Calculated properties

PBE+D3(BJ) predicts that Hf3VS8 (P2/m) has an average distance from the V site to its 6 nearest neighbors of 2.420 angstrom.
PBE+D3(BJ) predicts that VPtSe2Te2 (P2/m) has an average distance from the V site to its 6 nearest neighbors of 2.584 angstrom.
PBE+D3(BJ) gives VW3Se6Te2 (Pm) an average distance from the V site to its 6 nearest neighbors of 2.523 angstrom.
r2SCAN meta-GGA predicts that B-V2O5 (C2/c) has an average distance from the V site to its 6 nearest neighbors of 1.907 angstrom.
r2SCAN meta-GGA gives Al2TaVO8 (P2) an average distance from the V site to its 6 nearest neighbors of 1.903 angstrom.
r2SCAN meta-GGA gives VWCrN3 (P3m1) an average distance from the V site to its 6 nearest neighbors of 2.084 angstrom.
GGA-PBE gives TaVO5 (C2/m) an average distance from the V site to its 6 nearest neighbors of 1.963 angstrom.
PBE+D3(BJ) gives VPtS2Se2 (C2/m) an average distance from the V site to its 6 nearest neighbors of 2.428 angstrom.
GGA-PBEsol predicts that HfV3O8 (P2/m) has an average distance from the V site to its 6 nearest neighbors of 1.930 angstrom.
r2SCAN+D3(BJ) gives TaV2ReS8 (P2/m) an average distance from the V site to its 6 nearest neighbors of 2.359 angstrom.
GGA-PBE gives HfVZr2S8 (C2/m) an average distance from the V site to its 6 nearest neighbors of 2.418 angstrom.
r2SCAN meta-GGA predicts that V6CN5 (P2/m) has an average distance from the V site to its 6 nearest neighbors of 2.058 angstrom.
r2SCAN meta-GGA predicts that HfZr2VN4 (C2/m) has an average distance from the V site to its 6 nearest neighbors of 2.228 angstrom.
GGA-PBEsol gives VNbO4 (P2_1) an average distance from the V site to its 6 nearest neighbors of 2.035 angstrom.